{"formula": "Mo3Pd5", "sg": "#25", "xc": "WC", "mean density of states in a window of roughly ±0.2 eV centred on EF [states/eV per atom]": 0.799}
{"formula": "beta-manganese monoboride", "case": "+1.5% biaxial strain in the (010) plane, other dimensions held", "xc": "DFT (PBEsol)", "mean density of states in a window of roughly ±0.2 eV centred on EF [states/eV per atom]": 0.562, "electron spin polarization in an energy window around EF [%]": 34.42, "largest local spin magnetic moment μ_spin [μ_B]": 1.869, "strain energy Es [meV atom⁻¹]": 5.953, "direction-averaged in-plane stress σip (positive for tension) [GPa]": 8.954}